DFT results

Formula & Space group & Case & Functional & Remark & Density of electronic states g(E) within roughly 0.4 eV on either side of the Fermi level [states/eV per atom] \\
\hline
TiNiGe & No. 129 & neutral Ti-on-Ni antisite defect, periodic cell with 24 atoms & r²SCAN & - & 0.606 \\
TaZn₃ & No. 194 & Nb atom occupying a Ta lattice site (site 2 of 2), site fraction 1/12 & PBEsol & - & 0.347 \\
BaTeSe₂ & No. 99 & - & rev-vdW-DF2 & - & 0.273 \\
moncheite (platinum ditelluride) & - & Sc atom occupying a Pt lattice site, site fraction 1/9 & PBEsol & - & 0.385 \\
RuIrCu₂Al₈ & No. 21 & Ga atom occupying an Al lattice site (next to 11 Al, 2 Cu, 1 Ir and 1 Ru), site fraction 1/24 & HSE06 & - & 0.310 \\
4H(b)-tantalum(IV) selenide & - & Bi atom occupying a Ta lattice site (site 1 of 2), site fraction 1/16 & LDA & doubtful: the cells may differ in a second way, such as a distortion that only some of them made, so their differences needn't come from the stated change & 0.517 \\
Pt₅AgSi & No. 123 & - & r2SCAN+SOC & - & 0.679 \\
Mo₅Cr₄ & No. 139 & W atom occupying a Mo lattice site (14-fold site), x_W = 6.67% & r2SCAN-L & - & 0.772 \\
Sr2PdCuAs2 & P-6m2 & - & HISS & doubtful & 0.184 \\
L21 NbRu₂Al & - & Co atom occupying a Ru lattice site, site fraction 1/16 & PBEsol & doubtful & 0.253 \\
CaCu₃Ir₄O₁₂ & No. 204 & Ni atom occupying a Cu lattice site, site fraction 1/6 & r2SCAN+rVV10 & - & 0.650 \\
Hf₄Zr₃N₇ & No. 12 & neutral N vacancy (site 2 of 4), periodic cell with 42 atoms & r²SCAN & - & 0.327 \\